Calculated properties

ordered Hf₀.₅Zr₀.₅Ni₂ (F-43m, no. 216)
functional: HSE06
remark: doubtful: it includes the strain energy of another functional's geometry
ΔE_f: -0.34 eV/atom

Cd2Hg3S3Se2 (Imm2), +2.4% biaxial strain in the (001) plane
functional: HSE06
computed smallest direct gap: 0.654 eV
energy relative to the unstrained structure: 4.464 meV per atom
half-trace of the in-plane stress tensor (compression negative): 1.088 GPa